compound; symmetry; system; method; cell volume per atom [A^3/atom]
Ta10MoW; C2/m; -; HSE06 hybrid DFT; 17.6
rhombohedral Cd1 Mg3 S3 Te1; R3m, no. 160; uniaxial strain ε = +0.5% along [112̄0]; GGA-PBEsol; 25.4
trigonal Cd1 S3 Te1 Zn3; P3m1, no. 156; at a pressure of 2 GPa; HSE06 hybrid DFT; 22.8
B3AlSb4; Pm; -; PET-OMat-S+D3(BJ) (machine-learned potential); 20.5
hexagonal Be1 Na1 P1; P6₃/mmc, no. 194; -; r2SCAN meta-GGA; 17.1
monoclinic Ga2 S2 Se1; Cc, no. 9; (001)-plane biaxial strain: -2%; DFT-LDA; 21.1
trigonal C4 Nb1 Si1 V2; P3m1, no. 156; -; r2SCAN meta-GGA; 11.8
orthorhombic Be1 Se2 Te2 Zn3; Pmm2, no. 25; at a pressure of 4.5 GPa; GGA-PBEsol; 22.1
tetragonal Ag2 Cd1 Se4 Si1; I4̄2m, no. 121; -; GGA-PBEsol; 25.0
orthorhombic ordered Mg₀.₇₅Zn₀.₂₅O; Cmmm, no. 65; (001)-plane biaxial strain: +2%; SCAN+rVV10; 9.5
ZnTl2Se4; I-42m; -; PET-MAD-S 1.6 (machine-learned potential); 28.6
BaMgCu; P-6m2; -; PET-OMAD-S (machine-learned potential); 29.3